Computed values

With r2SCAN+rVV10, we obtain for Hf(OtBu)4 adsorbed on amorphous Si3N4 with 4.3 NH2 and 4.3 NH per nm² (not dissociated, surface concentration 0.43E14 cm-2) (remark: not checked against measurements; one small patch, and a learned potential made the glass; the surface is metastable, as it has a lower form) an electronic adsorption energy ΔE_ads, exothermic negative of -1.18 eV.
Calculations on an isolated In⁰–Pt⁰ atom pair (head-on impact, CM-frame energies, lowest electronic state obtained) with scalar-relativistic PBE0 (remark: not checked against measurements) yield a classical turning point at 1000 eV of 0.753 Å and a classical turning point at 3000 eV of 0.555 Å.
With r2SCAN ΔSCF on r2SCAN+rVV10 geometries, we obtain for a surface Zn atom (bonded to 3 O, and to F of the adsorbate; 1.7 Å below the adsorbate-free surface's top heavy atom) beside intact adsorbed SiF4 on clean amorphous InGaZnO₄ surface (coverage = 0.86/nm2) (remark: its lab check passed, but had no case like this; one small patch, and a learned potential made the glass; its calibration, in a metal, may not carry over) a Zn 2p3/2 binding energy (referenced to the vacuum level of the adsorbate-free surface, calibrated to one measured line) of 1028.01 eV.
Calculations on vacancy-mediated Ni diffusion in WSi₂ (tungsten disilicide) (I4/mmm) (Si-site substitutional–vacancy pair, vacancy also on the Si site) with r2SCAN yield a Bader charge of Ni in the lowest-energy configuration of -0.31 e, a Ni magnetic moment in the lowest-energy configuration of 0.0 μB, a ground-state relaxation volume of -2.3 Å^3, a shortest Ni–Si interatomic distance in the most stable configuration of 2.43 Å and a shortest Ni–W interatomic distance in the most stable configuration of 2.64 Å.
Calculations on SiBrI3 adsorbed on Si-terminated TiSi(210) (axes b < c < a) with RPBE//rev-vdW-DF2 (remark: the same calculation in rev-vdW-DF2 missed its lab check; an adsorbate has partly split; some starts fell apart, so it may be short-lived) yield an adsorbate binding energy (negative = attractive) of -0.85 eV and an E_f (vs. HBr(g), SiH₄(g), HI(g), H₂(g)) of -3.24 eV.
With PBE0-D3(BJ) on r2SCAN+rVV10 geometries, we obtain for the reaction Si-O + H2O → Si-OH + H-O of one molecule with one Si-O bond in a-SiOₓ (x = 1.75, Si₄₀O₇₀ model) (breaking one 1.63 Å bond, chosen for its low saddle-point energy, between an attacked Si with 4 O ligands and a leaving O linking 2 Si at an angle of 137°) (remark: the same calculation in r2SCAN+rVV10 missed its lab check on reaction energies; the glass is a bond-switching model) an energy change on reaction, starting from the free gas and the gas-free glass (negative when favoured) of -0.33 eV.
With HISS, we obtain for N occupying the oxygen site in amorphous 4:1:1 In-Ga-Zn oxide (Fermi level at the conduction-band minimum, relative to ½N₂ and ½O₂) (remark: a learned potential made the glass; not checked against measurements, and a related check on crystals missed; a single hole may be bound too weakly) a standard deviation of the formation energy over sites, charge state 0 of 0.25 eV.
With r2SCAN+rVV10, we obtain for a single Mo adatom on Nb(110) (remark: this method missed its lab check on metal adatoms) an E_ads (vs. isolated atom, negative = bound) of -4.362 eV.
With harmonic transition-state theory on RPBE//rev-vdW-DF2, we obtain for the reaction Mo((CH3)3CN)2(NH)* → Mo((CH3)3CN)(NH)* + (CH3)3CN* on Mo/N-terminated β-Mo2N(001) (remark: the program warned about an electronic state) a log₁₀ of the forward rate constant k_f (s⁻¹) at 200 °C of -0.8, a log₁₀ of the forward rate constant k_f (s⁻¹) at 300 °C of 1.6, a log₁₀ of the forward rate constant k_f (s⁻¹) at 400 °C of 3.2 and a log10 k_b (s⁻¹ per site, unit coverages) at 300 °C of 0.7.
With r2SCAN with semicore states, we obtain for an O atom (bonded to 3 In and 1 Ga at 1.95 to 2.34 Å) in amorphous In-Ga-Zn-O (In:Ga:Zn = 2:1:2) (sample 2, generated by quenching, no defect introduced) (remark: such values missed their lab check; a learned potential made the glass) a ¹⁷O quadrupole coupling C_Q (eQV_zz/h) of -1.18 MHz.
With B3LYP-D4/C-PCM, we obtain for the transition state in the aqueous cleavage of the Si-O bond of Si(CH3)3-OSiH3 (a cluster model of a low-k organosilicate) by water (helped by H2PO4⁻) (3 further explicit waters, etchant at 1 mol/L, direct path with no adduct; at this point: Si-O forms, Si-O breaks and 4 H transfers) a Si–O_LG distance (LG: leaving group) of 2.236 Å, an imaginary frequency magnitude of 99 cm^-1, a silicon–oxygen separation along the forming bond of 1.898 Å and an angle between the forming bond and the leaving-group bond of 179 deg.
With r2SCAN with half a core hole, we obtain for an O atom (neighbours Zn at 1.95 Å (which has 4 O), Zn at 2.03 Å (4 O), Zn at 2.10 Å (4 O), In at 2.12 Å (4 O); 2.12 Å from the defect) at an O vacancy (charge +2; the missing O was bonded to 2 In and 2 Zn; nearest metals Zn at 2.0 Å, Zn at 2.4 Å, In at 2.4 Å, In at 2.7 Å and Zn at 3.0 Å) in amorphous In-Ga-Zn oxide (In:Ga:Zn = 5:1:6) (1 eV broadening, energy scale calibrated to ZnO's measured peak) (remark: not checked against measurements; a learned potential made the glass) an oxygen K-edge photoabsorption cross section at peak 1 of 4 of 0.82 Mb, a peak absorption cross section at the oxygen K edge (2nd peak out of 4) of 0.94 Mb, a σ_abs at the 3rd of 4 O K-edge peaks of 1.00 Mb and a maximum cross-section of the 4th of 4 peaks in the O K-edge absorption spectrum of 0.66 Mb.
Calculations on bis(cyclopentadienyl)dimethylhafnium adsorbed on a full inhibitor layer of pyridine (bound by pyridine → C5H4N* + ½ H2; 4.7 per nm²), less one molecule per cell, on pristine W(110) (in-plane cell area 1.48 nm², pressure of the gas 10 Pa) with transition-state theory on r2SCAN+rVV10 (remark: not checked against measurements; with estimated vibrations) yield a log10 of the equilibrium site occupancy (fraction of sites) by the intact molecule at 250 °C, neglecting reactions of -2.7.
With r2SCAN+rVV10, we obtain for the reaction O-H* + MoCl5 → O-MoCl4* + HCl at a full inhibitor layer of butylphosphonic acid (bound by BuPO3H2 + OH* → PC4H10O3* + H2O; 5.4 per nm²), less one molecule per cell, on amorphous Al2O3 with 7.2 OH per nm² (1.11 nm² cell) (remark: not checked against measurements; one patch of a glass that a learned potential made; the reference layer relaxed to a lower form; the slab has a lower form) a ΔE_rxn (separated reactants → separated products) of -0.10 eV.
Calculations on a vacuum-separated ZrO₂ (111) slab containing 8 cation layers and constructed from the monoclinic structure (space group P21/c) (4 O removed per 49 Å² of each surface, with 2 F added in place of each) with r2SCAN+rVV10 (remark: not checked against measurements; the k-mesh can miss a band edge) yield an ionisation energy (mean of both faces) of 9.81 eV, a mean electron affinity of the two faces of 5.60 eV and a computed band gap (counting any surface states) of 4.21 eV.
With HSE06, we obtain for NaAlGe (P4/nmm) (r2SCAN-relaxed structure) an average Fermi velocity of 4.80 ×10⁵ m/s.